HSE06 hybrid DFT gives oxygen vacancy with incorporated chlorine near the interface between amorphous HfO2 and the amorphous SiO2 beneath it (z = 1.2 Å into amorphous HfO2, with z = 0 at interface 1) (remark: one site in one model; shallow levels aren't counted; includes a wider rearrangement of the stack) a lowest-formation-energy charge state with the Fermi level at the valence band edge of amorphous HfO2 of 1 e and an equilibrium charge state at EF = EC in a-HfO2 of -1 e.